r²SCAN with HSE06 band edges predicts that O vacancy in YScO3 [P63cm] (site 6c at 0.36 0 0.44) (remark: further charges may be stable) has an unpaired-spin count for q = +2 of 0.00, an unpaired-spin count for q = +1 of 1 and an unpaired-spin count for q = 0 of 0.00.
r²SCAN with HSE06 band edges predicts that Li on Sr's site in Sr2Hf3O8 [C2/m] has an unpaired-spin count for q = +1 of 0.00, an unpaired-spin count for q = 0 of 1 and an unpaired-spin count for q = -1 of 0.00.